First-principles data

AlSiS$_{3}$ (No. 162), at a temperature of 600 K
functional: r²SCAN+rVV10
median free path (heat carriers): 26 nm
median speed (heat carriers): 4.4 km/s
median lifetime (heat carriers): 4.3 ps

ordered Hg$_{0.5}$Zn$_{0.5}$O (No. 166), hole transport
functional: r²SCAN with spin–orbit coupling
remark: The undoped crystal's own electrons and holes change the coefficient by 10 μV/K or more up to 10¹⁸ per cm³ at 900 K, and the second set's often at heavier doping and lower temperature too. Those values hang on the gap, and on giving electrons and holes the same relaxation time. r2SCAN usually makes a gap too narrow. HSE06 gives these bands a gap of 2.28 eV
highest power factor over relaxation time (300 K): 55 ×10¹⁰ W/(m K² s)
highest power factor over relaxation time (600 K): 100 ×10¹⁰ W/(m K² s)
highest power factor over relaxation time (900 K): 130 ×10¹⁰ W/(m K² s)